Calculated properties

1. KLi$_2$Cu$_3$As$_2$ [No. 166]: r²SCAN shear modulus 19 GPa, Young's modulus 47 GPa
2. Ag2ZnGeTe4 [I-4]: r2SCAN+rVV10 shear modulus 16 GPa, Young's modulus 44 GPa